Compound, Case, Method, Remark, d_min(O–Ga) [Å], Longest O-Ga bond distance [Å], Oxygen–titanium bond distance to the adsorbate [Å]
bare a-InGaZnO4, "surface O atom (bonded to 2 Ga, and to Ti of the adsorbate; 0.2 Å below the adsorbate-free surface's top heavy atom) beside intact adsorbed Ti(NMe2)4, areal coverage of 0.86 per square nanometer", r2SCAN+rVV10, "one small patch, and a learned potential made the glass; at best metastable, as a reacted form is lower", 1.84, 2.09, 2.00